LDA gives BN in #187 an enthalpy of formation of -1.53 eV per atom. Experiment gives BN (phase not stated) a formation enthalpy of -60.7 kcal/mol (powder, 298 K, combustion calorimetry). PW91 predicts that the (0001) surface plane of 4H-Ag in #194 (11.7 Å film) has a work function Φ of 4.36 eV. Experiment gives Ag (phase not stated) a work function of 4.26 eV (relatively uncertain value, photoemission). r2SCAN gives Bi2O2IBr in Pmn21 a mean high-frequency relative permittivity of 6.285 and an isotropically averaged refractive index n(λ → ∞) of 2.507. PBEsol gives the (110) surface plane of V2N in #141 (5.6 Å film) an average nearest-neighbor distance of 1.886 Å, a slab thickness between the outermost nuclei of 4.255 Å and a shortest interatomic contact of 1.822 Å. PBE+D3 gives the (110) surface plane of rock salt LiH (18.3 Å film) (remark: doubtful: it includes the strain energy of another functional's geometry) a surface energy of 1.01 J m⁻². PBEsol predicts that the (11-20) surface plane of Co2PdNi in #166 (6.4 Å film) has a work function Φ of 4.66 eV. r2SCAN predicts that Ca2I3Br in #12 has a mean interatomic distance between bromine and its 3 nearest neighbouring atoms of 2.946 Å and a mean interatomic distance between iodine and its 3 nearest neighbouring atoms of 3.137 Å. LDA gives a (110) slab of TlI (about 15 Å thick, with In for the outermost Tl) an ionization potential of 5.19 eV. rSCAN gives the (010) surface plane of CsGeBr2Cl in #8 (8.0 Å film) an ionization potential of 6.21 eV. r2SCAN+rVV10 gives an isolated sheet of Hf2N2ClBr in #160 (1 layer) (remark: doubtful) an ionization potential of 6.64 eV. PBEsol predicts that a neutral Ge vacancy (site 1 of 4) in Ge4S2SeTe in Pm (32-atom cell, from the pure elements) (remark: doubtful: it includes the strain energy of another functional's geometry) has an E_form of 1.22 eV. PBEsol predicts that the (001) surface plane of W4GaS8 in #216 (9.8 Å film) has an average DOS within approximately ±0.2 eV of the Fermi level of 0.365 states/eV per atom.